Computed values

crystal  space group  case  method  remark  E_f [eV atom⁻¹]
intermetallic RuRh2Ni3Al6  Pmm2  -  SevenNet-0 (machine-learned potential)  -  -0.83
ScAsSe2Te2  P-6m2  -  DFT-PBE  doubtful: it includes the strain energy of another functional's geometry  -0.48
sulvanite-type Cu3TaTe4  -  -  DFT-PBE  -  -0.28
Hf3Co3GeSi2  P-62m  -  DFT-PBE  -  -0.73
Mo2SSe2Te  P3m1  -  PBE+D3(BJ)  -  -0.63
ThFe4Al8  I4/mmm  -  DFT-PBEsol  -  -0.41
Mg4GeSiO8  I-4  -  SevenNet-0 (machine-learned potential)  -  -2.57
intermetallic PtPb2  I4/mcm  -  PET-OMat-S (machine-learned potential)  -  -0.15
B2NP  P3m1  -  DFT-r2SCAN  -  -0.29
NaScBi2As2 (sodium scandium bismuth arsenide)  Pmm2  -  AM05  -  -0.42
Zn3SeTe2  Cmc21  -  vdW-DF-cx  doubtful: it includes the strain energy of another functional's geometry  -0.45
GeSn2N4  Pm  -  PET-MAD-S 1.6 (machine-learned potential)  -  0.12
Zr2CN  P-3m1  -  DFT-PBEsol  -  -1.47
NiAs-type TiAs  P63/mmc  started as NiAs type  PET-OMat-S (machine-learned potential)  -  -0.90
Zr3GeO8  P-4m2  -  PW91  doubtful: it includes the strain energy of another functional's geometry  -2.99
C49 HfSi2  Cmcm  -  DFT-PBE  doubtful: it includes the strain energy of another functional's geometry  -0.56